Calculated properties

Task: estimate the HSE06 result for the (100) surface of Ga5As2Sb3 (I-4m2) (8.4 Å film).
Answer: ionization energy 4.92 eV

Q: What does r2SCAN give for In4GaAs5(100) (I-4, #82) (thickness t = 19.0 Å)?
A: The ionization energy is 4.78 eV.

Q: What does HISS+SOC give for a nanosheet of Hf2S3Se (Pm, #6) (layer number N = 1)?
A: The ionization energy is 6.91 eV.

Task: estimate the optPBE-vdW result for a nanosheet of Zr6PS9Te2 (far configuration) (remark: doubtful).
Answer: ionization energy 5.89 eV

Task: estimate the HSE12 result for a film, in (100) orientation, of CaAl2Te4 (slab thickness of about 12 Å, indexed in the ordered cell, Te atoms nearest the surface replaced with Se).
Answer: ionization energy 6.27 eV

Task: estimate the HISS result for Na2Nb2Se3S(11-20) (P3m1, #156) (thickness t = 5.2 Å).
Answer: ionization energy 4.79 eV

Task: estimate the r2SCAN+D3(BJ)-ATM result for Cs2RhF4Cl2(100) (I4/mmm, #139) (thickness t = 3.5 Å).
Answer: ionization energy 6.39 eV

Q: What does PBEsol+U give for hydrogen at the fluorine position in a sheet of UO2F2 (on 1 of 14 sublattice sites)?
A: The ionization energy is 8.79 eV.